Formula	Space group	System	Functional	Remark	Result
cubic Li3N	#221	uniaxially strained by -1% along [001]	r2SCAN	-	energy relative to the unstrained cell 0.848 meV/atom; uniaxial stress, positive in tension -1.483 GPa
A15 Ta3Au	Pm-3n	+1% biaxial strain in the (001) plane, other dimensions held	EAM (force field)	-	energy relative to the unstrained cell 4.833 meV/atom; mean in-plane stress, positive in tension 4.033 GPa
rhombohedral BaBiO3	R-3	+0.75% biaxial strain in the (11-20) plane	PET-MAD-S 1.6 (machine-learned potential)	doubtful: the cells may differ in a second way, such as a distortion that only some of them made, so their differences needn't come from the stated change	energy relative to the unstrained cell 0.217 meV/atom
tetragonal Cu2CaGeTe4	#121	(100) biaxial strain, ε∥ = -2.4%, ε⊥ = 0	GAM	-	energy relative to the unstrained cell 9.104 meV/atom; mean in-plane stress, positive in tension -1.767 GPa
orthorhombic BaZnO2	#63	under biaxial strain of -1.5% in the (001) plane	WC	-	energy relative to the unstrained cell 5.513 meV/atom; mean in-plane stress, positive in tension -3.844 GPa
monoclinic KHS	#11	under biaxial strain of -2.4% in the (001) plane	r2SCAN	-	energy relative to the unstrained cell 3.828 meV/atom; mean in-plane stress, positive in tension -1.177 GPa
GeSb2S2Te2	R3m	+1.2% shear strain between [11-20] and [0001]	r2SCAN+rVV10	-	energy relative to the unstrained cell 0.267 meV/atom; shear stress 0.260 GPa
rhombohedral ordered In0.5Al0.5N	#160	under biaxial strain of +3% in the (10-10) plane	PBEsol	-	energy relative to the unstrained cell 21.09 meV/atom; mean in-plane stress, positive in tension 8.724 GPa
TaV2SiC4	P3m1	-2% biaxial strain in the (10-10) plane	PET-OMat-S (machine-learned potential)	-	energy relative to the unstrained cell 9.416 meV/atom; mean in-plane stress, positive in tension -6.342 GPa
α-Ga2O3	-	under biaxial strain of +2% in the (10-10) plane	PBEsol	-	energy relative to the unstrained cell 8.226 meV/atom; mean in-plane stress, positive in tension 6.925 GPa
SrAl4O7	C2/c	-1% biaxial strain in the (001) plane	r2SCAN	-	energy relative to the unstrained cell 1.815 meV/atom; mean in-plane stress, positive in tension -2.288 GPa
monoclinic Ag2B2TeS2Se	#5	under biaxial strain of +2.4% in the (001) plane	PET-OMAD-S (machine-learned potential)	-	energy relative to the unstrained cell 6.273 meV/atom; mean in-plane stress, positive in tension 2.170 GPa